| formula | space group | case | method | remark | result |
|---|---|---|---|---|---|
| GeO | Imm2 | at 2 GPa | optPBE-vdW | - | min. optical phonon freq. at Γ (imag. as negative) 122.0 cm⁻¹ |
| KBiHf2O6 | P4mm | - | DFT (LDA) | doubtful: it includes the strain energy of another functional's geometry | formation energy -2.95 eV/atom |
| LaRh$_2$Li$_4$ | #139 | - | hybrid DFT (HSE06) | doubtful: the cell is unstable against strain in DFT | c$_{11}$ 31.64 GPa; c$_{12}$ 92.73 GPa; c$_{13}$ 45.34 GPa; c$_{33}$ 116.3 GPa; c$_{44}$ -17.63 GPa |
| NiO$_2$F$_2$ | #2 | ε_[010] = +1.2%, uniaxial | r2SCAN+rVV10 | - | elastic strain energy 0.418 meV atom⁻¹; uniaxial tensile stress (negative in compression) 1.005 GPa |
| SnGeSSe | R3m | - | DFT (LDA) | doubtful | orientationally averaged effective hole mass (harmonic average) 0.265 m0 |
| Sc2TeS | P63/mmc | -2.4% biaxial strain in the (0001) plane | SCAN | - | DOS within ~0.2 eV of E$_F$ 0.302 states/eV per atom; elastic strain energy 10.14 meV atom⁻¹; mean in-plane stress (negative in compression) -2.971 GPa |
| Mg$_2$TaN$_3$ | #12 | - | DFT-PBEsol | - | average volume per atom 10.3 Å3/atom |
| NaSeO$_4$ | #2 | - | hybrid DFT (HSE06) | - | calculated band gap 5.54 eV |